atomic H adsorbed on Ru(10-15) precovered with 1.8 PhEt per nm² (1.69 nm² cell, PhEt: ethylbenzene) was studied in r2SCAN+rVV10//rev-vdW-DF2 (remark: the same calculation in rev-vdW-DF2 missed its lab check on clean surfaces; the clean surface's cell may differ in width), where its change in adsorption energy from the clean surface (positive if weaker) equals 0.00 eV.

Within optB88-vdW//rev-vdW-DF2, Mo(N(CH3)2)4 adsorbed on Mo(110) precovered with 1.7 N(CH3)2 per nm² (1.75 nm² cell) (remark: the same calculation in rev-vdW-DF2 missed its lab check on clean surfaces; an adsorbed state may be short-lived) is found to have a change in adsorption energy from the clean surface (positive if weaker) of 0.29 eV.